Simulation summary

Ba2Cu2O3, (100) slab, thickness: approx. 13 Å, indexing: ordered cell, substitution: Ca for outermost Ba by HSE => ionization energy 5.04 eV
HfNb2B4 in Immm, No. 71, neutral O in an interstitial position, 35 atoms/cell by r²SCAN => density of states within about 0.4 eV of the Fermi energy 0.184 states/eV per atom
Cd2ZnSe3(010) in Imm2, No. 44, 18.9 Å thick film by r2SCAN+D3(BJ)-ATM => electron affinity χ 4.33 eV
ScRu2Bi in Fm-3m, No. 225 by GGA-PBEsol => calculated energy band gap 0.00 eV
MgNiP(100) in P4/nmm, No. 129, 11.3 Å thick film by r2SCAN+rVV10 => E_vac − E_F 4.26 eV
Co2PtRh12 in I4/m by PET-OMat-S (machine-learned potential) => Debye temperature (elastic) 444.1 K
Ca6SeTeS4 in C2, No. 5 by r²SCAN => incompressibility 54 GPa
Cs8K2Cu2O4TeS in I4/mmm, No. 139 by r²SCAN => ΔE_f -1.18 eV atom⁻¹
Ca4Cd2AsPSb2 in Cm, No. 8 by PET-OMAD-S (machine-learned potential) => v_t (polycrystal) 2.149 km s⁻¹, Debye temperature (elastic) 239.7 K
Nb4Mn3Fe in Pmmm, neutral Nb vacancy (next to 8 Mn), 32-atom cell by r²SCAN (remark: doubtful) => avg. 1NN radial relaxation around the defect (+ outward, − inward) 0.056 Å, max. displacement of host atoms 0.120 Å
ordered Sr0.25Ca1.75Ni in P1, No. 1 by vdW-DF-cx => density of states within about 0.4 eV of the Fermi energy 0.810 states/eV per atom
TiTa4W5(110) in P4/mmm, No. 123, 4.5 Å thick film by r2SCAN+SOC => E_vac − E_F 4.66 eV